According to rev-vdW-DF2, dissociation of adsorbed CH3N(CH3)CH2CH2NCH3 into CH3N(CH3)CH2CHNCH3* and H* on Al-terminated Ni2Al3(10-11) (remark: this method missed its lab check) has an activation energy from the adsorbed reactant of 1.39 eV.
At the RPBE//rev-vdW-DF2 level, CH3CHI adsorbed on Mo(110) precovered with 8.9 Cl per nm² (1.12 nm² cell) (remark: the same calculation in rev-vdW-DF2 missed its lab check on clean surfaces; the layer rearranges into a higher form than its reference, and a lower one may exist) shows an E_form (ref. CH4(g), HI(g), H2(g)) of 4.34 eV.
At the DD-PBE0 on r²SCAN geometries level, low-density a-SiO2 with one extra Mo atom (net charge +1, mean of the cells) (remark: not checked against measurements; the glass is a bond-switching model) shows an energy barrier to migrate 10 Å from the most stable site of 0.62 eV.
At the RPBE//rev-vdW-DF2 level, the elementary step CH3CH2CH2CH* + * → CH3CH2CH2C* + H* on Rh(100) (remark: not checked against measurements) shows an energy change of the surface reaction, each species adsorbed on its own of -0.71 eV.
According to r²SCAN, a C dangling bond (backed by three C, a C on a Si site of the top layer) with added O near the interface of SiO2 on the polar faces of 4H-SiC (model 4) (at a depth of 1.1 Å in 4H-SiC, measured from interface 1 between its Si face (0001) and SiO2) (remark: one site in one model; the site was built around H, so may be tight; a lower structure may be missing; the defect moves or rebonds away from this site; not checked against measurements) has an E_b(O) at constant q = 0 (vs. free O atom, E_b > 0 means bound) of 4.67 eV and a binding energy relative to an isolated O atom with the Fermi level at midgap of 4H-SiC (positive = bound) of 4.67 eV.
According to HSE06, interstitial O near the a-HfO2/a-In2O3 interface (located 2.9 Å inside the amorphous In2O3 layer from interface 2, coordinated by 1 Hf + 2 In at charge +1 and by 4 In at charge -2) (remark: one site in one model) has a total spin magnetic moment (q = -2) of 0.00 μB, a shortest bond length of the O atom, to In, charge state -2 of 2.022 angstrom and an IAO-based partial atomic charge on O at total charge -2 of -0.81 e.
At the HSE06 on r²SCAN geometries level, an O atom (bonded to 1 In and 2 Ga; 2.72 Å from the defect) at interstitial H (charge -1; as H on metal; nearest metals Ga at 1.6 Å, Ga at 2.2 Å, Ga at 2.6 Å, In at 2.8 Å and Ga at 3.1 Å) in amorphous oxide of In and Ga in the atomic ratio 1:2 (remark: such values missed their lab check; a learned potential made the glass; usually not the lowest form at this charge) shows a NQCC C_Q for ¹⁷O of -4.80 MHz.
At the r²SCAN+rVV10//rev-vdW-DF2 level, the surface dissociation step CH3C* + * → CH2C* + H* on Hf/N-terminated HfN(100) (remark: not checked against measurements) shows an energy change of the surface reaction, each species adsorbed on its own of -0.37 eV.
According to HSE06 at r²SCAN's lattice, Al(Hf)–N(O) in ordered Hf0.5Zr0.5O2 (Pc) (polar orthorhombic phase, Hf and Zr in alternate (001) planes, charge +1, at a 3-fold site of O, C1 symmetry, local vibrational mode: the only one, mainly a stretch of O-N) (remark: its lab check passed, but had no case like this) has a harmonic wavenumber of 1008 cm-1.
At the ωB97X-D3(BJ) level, the transition state of the gas-phase protolysis Rh(EtCp)(cod) + HCOOH → Rh(HCOO)(cod) + EtCpH (singlet path; EtCpH: 1-ethylcyclopentadiene, cod: 1,5-cyclooctadiene) shows an imaginary-mode wavenumber (magnitude) of 1487 cm-1 and a total Hirshfeld charge of the reactant 1 fragment of 0.10 e.
At the PBE0-D3(BJ)//ωB97X-D3(BJ) level, the gas-phase ligand-exchange reaction InCl3 + GeH4 → InHCl2 + GeH3Cl (remark: not checked against measurements) shows a ΔH‡(298 K) relative to separated reactants on the singlet surface of 73.1 kJ/mol.
According to r²SCAN molecular dynamics, the recoil ejection of TiO3 from the surface of initially bare TiN(100) with 8.4 O_N substitutions per nm² (single trajectory, E_recoil = 23.21 eV, TiO3 with its bridging ligands kicked collectively along the outward normal, 2 Ti–N + 12 O–Ti bonds to the surface, Ti depth 0.36 Å below the top atom, cell area 0.71 nm², 0 K) has a θ of ejected TiO2 (from the normal, on clearing the surface) of 40 deg, a translational kinetic energy of TiO2 parallel to the surface at the moment of escape of 0.29 eV, a ro-vibrational KE of TiO2 upon detachment from the surface of 3.66 eV, a substrate kinetic energy as TiO2 escapes from the surface of 3.24 eV and a greatest atomic displacement in the substrate at the instant the recoiling TiO2 escapes of 1.14 angstrom.
According to rev-vdW-DF2 on r²SCAN+rVV10 geometries, the reaction Hf-O + NH3 → Hf-NH2 + H-O of one molecule with one Hf-O bond in Hf2Si2O5N2 (amorphous) (single 2.02 Å bond picked for low TS energy, attacked Hf 6-fold coordinated by O, leaving O 2-fold coordinated by Hf, bond angle at that O 104°) (remark: barely checked against measurements; a learned potential made the glass; other bonds change too; probably about 0.2 eV too low, to judge by coupled cluster on molecules; the search is unsure in glasses with a metal; includes the molecule's move from another atom, where it may react more easily) has a barrier to reaction from the molecule's energetically most favourable state beside the bond of 0.39 eV.
At the binary-encounter-Bethe (BEB) theory on G0W0 levels//ωB97X-D3(BJ) level, gaseous Y(EtCp) (name: (ethylcyclopentadienyl)yttrium) (remark: not checked against measurements; a ground state's spin is unsure) shows a total electron-impact ionization cross section at 50 eV of 24.1 Å², a total electron-impact ionization cross section at 70 eV of 24.4 Å², a total electron-impact ionization cross section at 100 eV of 23.0 Å², a total electron-impact ionization cross section at 200 eV of 17.5 Å², a total electron-impact ionization cross section at 500 eV of 10.0 Å² and a total electron-impact ionization cross section at 1000 eV of 6.03 Å².
According to r²SCAN, F(O)–H(i) in α-quartz GeO2 (P3_121) (charge 0, C1 symmetry, local vibrational mode: the highest of 3, mainly a stretch of Ge-H) has a H→D isotope shift of the defect's harmonic vibrational frequency of -675.8 cm-1 and a harmonic H/D frequency ratio with the defect's H replaced by D of 1.405.
According to r²SCAN with a full core hole, an O atom (neighbours Zn at 2.12 Å (which has 5 O), In at 2.12 Å (6 O), In at 2.13 Å (6 O), Zn at 2.14 Å (6 O)) in amorphous InGaZnO_x (In/Ga/Zn molar ratio 3/1/1) (defect-free quenched configuration #8, spectral broadening 1 eV, measured ZnO peak used as the energy calibration standard) (remark: such values missed their lab check; a learned potential made the glass) has a photon energy at which the O K-edge absorption cross section first reaches 0.25 Mb of 531.35 eV, a center of gravity of the O K-edge absorption from 528 to 548 eV of 538.43 eV, an E_peak (O K-edge XAS, peak 1 of 2) of 533.2 eV and an O K-edge photoabsorption peak location (no. 2 of 2) of 539.3 eV.
According to r²SCAN ΔSCF on HSE06 geometries, the mean line of the regular Ga atoms inside the GaSb in a stack of Al2O3 on GaSb(001) with Ga termination (remark: one small model of the interface) has a Ga 2p binding-energy shift from gaseous GaCl3, with the solid referenced to the VBM of GaSb and the gas to the vacuum level of -9.15 eV.
At the HSE06 level, C(O)–Sc(Zr) in monoclinic ZrO2 (charge-state-specific ground-state geometry) (remark: the pair may not be bound; the supercell may bias an open shell's anisotropy; its two charges lie on unlike sites or axes; not checked against measurements) shows a CTL (+1/-3) referenced to the valence band edge, cell volume changed hydrostatically by -1.5% of 3.391 eV, a CTL (+1/-3) referenced to the valence band edge, cell volume changed hydrostatically by +1.5% of 3.333 eV, a (+1/-3) charge transition level above the VBM at -2% biaxial strain in the (001) plane of 3.505 eV, a (+1/-3) charge transition level above the VBM at +2% biaxial strain in the (001) plane of 3.278 eV, a (+1/-3) charge transition level above the VBM at -1% strain under uniaxial stress along [100] of 3.391 eV and a (+1/-3) charge transition level above the VBM at +1% strain under uniaxial stress along [100] of 3.322 eV.
At the r²SCAN + harmonic transition-state theory level, a single Cl atom inserted into amorphous Ir45Ta55 (averaged over the simulated samples, no tunneling contribution) (remark: not checked against measurements; the glass itself settled at a site, which makes this unsure; a most stable site has a host atom moved to another place, and a lower one may have been missed; an unconverged hop may be higher; a site's energy may be too low, if the glass itself settled; for H in metallic glasses such barriers are mostly above the measured ones; a learned potential made the glass; may be off by several orders of magnitude) shows a log₁₀(D/m² s⁻¹) at 25 °C of -53.1, a log₁₀(D/m² s⁻¹) at 100 °C of -43.8 and a log₁₀(D/m² s⁻¹) at 400 °C of -27.4.
According to HSE06, Os(Ga) in zinc-blende GaP (F-43m) (charge 0, spin 1/2, about C3v symmetry, nucleus: P with 4 Ga at 2.36 Å, 6.0 Å from the atom with the most spin, mean of 3 alike) has a Voronoi spin population of the atom of 0.019 electrons, a s contribution to the site's PAW-sphere spin magnetisation of 0.003 electrons and a p-projected spin magnetization within the atom's PAW sphere of 0.009 electrons.
At the rev-vdW-DF2 on r²SCAN+rVV10 geometries level, one Cl2 molecule in TiSi2O6 (amorphous) (at one cell's bottleneck, in a ring of 2 Ti, 4 Si and 6 O atoms, centred 2.27 Å from the nearest atom of the undisturbed glass, closest contact Cl to O 2.69 Å) (remark: not checked against measurements; a learned potential made the glass; bonds of the glass change; for the intact gas, which may also react with the glass) shows a permeation activation energy E_P (maximum along the most favorable pathway through the glass, measured from the free gas) of 1.40 eV and a diffusion activation energy E_D (maximum along the most favourable pathway through the glass, measured from the most stable site) of 1.91 eV.
According to rev-vdW-DF2//r²SCAN+rVV10, the reaction S(g) → S(surface) on initially bare Ag(111), after adsorbing 1.2 S per nm² (0.86 nm² cell) (remark: r2SCAN+rVV10 missed its lab check) has a mean energy of reaction for building up this coverage from zero of -3.71 eV.
According to ωB97M-V/SMD//B3LYP-D4, the aqueous oxidation of the Si-Si bond of SiH(SiH3)F-SiH3 (a silicon cluster model) by peracetic acid with HF (nonconcerted oxidation, 3 additional explicit H₂O, 1 M preformed etchant complex) (remark: this method missed its lab check) has a ΔG‡ at 25 °C (maximum rise in G from the reactants or any prior minimum) of 81.6 kJ/mol and a log10 of the Eyring rate constant per bond (s⁻¹) at 25 °C and 1 M preassociated etchant of -1.5.
According to HISS, Ca(Al)–v(Al) in wurtzite AlN (μ_tot(q = 0) = 0 μB, μ_tot(q = -1) = 1 μB) (remark: a lower electronic state was found; such values missed their lab check) has a FWHM at 0 K of the luminescence from electron capture by a centre of charge 0 of 0.69 eV and an emission bandwidth at 0 K for hole capture by a center of charge -1 of 0.68 eV.
According to r²SCAN+rVV10, a top Mg atom (originally bonded to 5 O) carrying 2 Cl and 1 DME (the surface has 2 H on its O atoms; DME = 1,2-dimethoxyethane) on clean MgO(100) (A = 1.41 nm² per surface cell) (remark: a state may be metastable) has a Bader charge on Mg of 1.75 e, a total net charge on the ligands (Bader) of -1.77 e, an outward displacement Δz of the magnesium atom of 1.17 angstrom, a shortest surface bond of the Mg atom of 1.99 angstrom and a number of surface bonds retained by the Mg atom of 2.
At the harmonic transition-state theory on r²SCAN+rVV10//rev-vdW-DF2 level, the formation of SiHI2* and H* from SiH2I2* on the Co/Si-terminated CoSi(100) slab with CH2CHCH2 preadsorbed at a surface density of 3.4 nm⁻² (lateral cell area: 1.17 nm²) (remark: the same calculation in rev-vdW-DF2 missed its lab check on clean surfaces' barriers; the layer rearranges into a higher form than its reference, and a lower one may exist; it may split as it lands; the slab's lower magnetic state isn't used) shows a 200 °C forward rate constant, log10(k/s⁻¹) of 12.5, a 300 °C forward rate constant, log10(k/s⁻¹) of 12.7 and a 400 °C forward rate constant, log10(k/s⁻¹) of 12.8.
According to rev-vdW-DF2, the sublimation Al2(C11H23NO3)2(Me)2(s) → Al2(C11H23NO3)2(Me)2(g) (C11H23NO3 has SMILES COCCN(CC(C)(C)[O-])CC(C)(C)[O-]) (molecular crystal, space group P-1, 1 formula unit per primitive cell) (remark: this method missed its lab check on differences between like compounds) has a vibrational zero-point energy of the vapour relative to the solid of -7.7 kJ/mol.
At the PBEsol on HSE06 geometries level, Au(Si)–Bi(Si) in diamond cubic Si (charge +1, spin 3/2, about C3v symmetry, nucleus: Bi with 3 Si at 2.62 Å and 1 Au at 2.75 Å, part of the defect, 2.75 Å from the atom with the most spin) (remark: the ground state is unsure; not a gapped ground state in this method; the isotropic part lacks core polarization) shows a ²⁰⁹Bi isotropic hyperfine coupling constant A_iso of 591 MHz and an anisotropic ²⁰⁹Bi hyperfine constant b (A∥ = a + 2b) of 51.9 MHz.
At the r²SCAN+rVV10//rev-vdW-DF2 level, the decomposition of CH3CHC* into CH2CHC* and H* over Si/Ti-terminated TiSi2(131) in the C54 phase (lattice constants ordered a < b < c) (remark: not checked against measurements) shows an energy change of the surface reaction, each species adsorbed on its own of 0.14 eV.
According to rev-vdW-DF2, the reaction Mo((CH3)3CN)2(N(CH3)2)2(g) + 2 SiH2I2(g) → MoSi2(s) + 2 CH3C(CH2)CH3(g) + 2 CH3NCH2(g) + 4 H2(g) + 2 I2(g) + N2(g) (remark: this method missed its lab check, putting depositions too far uphill) has a ΔE_rxn (electronic) of 4.86 eV, a Gibbs free energy of reaction at 200 °C and 1 bar partial pressure of each gas of -1.08 eV, a Gibbs free energy of reaction at 300 °C and 1 bar partial pressure of each gas of -2.14 eV and a Gibbs free energy of reaction at 400 °C and 1 bar partial pressure of each gas of -3.20 eV.
At the CCSD(T)//ωB97X-D3(BJ) level, the gas-phase dissociative electron attachment e⁻ + AcOnBu → nBu + OAc⁻ (parent molecule: butyl acetate) (remark: not checked against measurements) shows an E_th (thermochemical, 0 K) of 0.60 eV.
At the r²SCAN level, interstitial H diffusion along the (11-22) twin boundary in WC-type TaN (remark: not checked against measurements) shows a migration barrier E_m, [1-100] direction of 2.49 eV, a migration barrier E_m, [11-2-3] direction of 0.38 eV, a minimum migration barrier over directions, relative to the bulk value of -1.75 eV and a migration barrier in the easiest direction minus the bulk's, plus the segregation energy of -3.27 eV.